{"compound": "TiSi2", "space_group": "Cmcm", "system": "off-stoichiometric, +0.2 at.% Si", "method": "RPBE + dilute-defect thermodynamics", "remark": "the same calculation in r2SCAN missed its lab check on diffusion in compounds; a lower path may exist", "sum of effective vacancy formation and migration energies for Ti vacancy diffusion along b at 300 °C [eV]": 6.13, "effective activation energy for divacancy-mediated diffusion along the b axis at 300 °C (formation + migration) [eV]": 4.21, "apparent activation energy for b-axis diffusion at 300 °C, Ti interstitial mechanism, formation plus migration [eV]": 8.64}